Computed values

Q: What does r2SCAN give for vanadium on the Hf site in cubic perovskite SrHfO₃ (1 in every 8 substituted) (remark: doubtful: the cell's symmetry or starting geometry may have kept it from a lower structure)?
A: The mean distance between the dopant and its 6 nearest neighbours is 1.968 Å.

Task: estimate the RPBE result for RuRh [P6̄m2, #187].
Answer: N(E) within ~0.2 eV of E_F 1.086 states/eV per atom and mean carrier speed at the Fermi energy 4.663 10⁵ m/s

Q: What does PBE give for a Ti_Mn center in AlB2-type MnB₂ (1 in every 8 substituted)?
A: The cell length a is 2.995 Å, the unit cell dimension c is 3.006 Å, the mean distance between the dopant and its 12 nearest neighbours is 2.308 Å and the lattice volume change on a per-atom basis is 1.520 %.

Task: estimate the LDA result for a sheet of HfZrS4 [P2/m] (1 layer).
Answer: EA 5.56 eV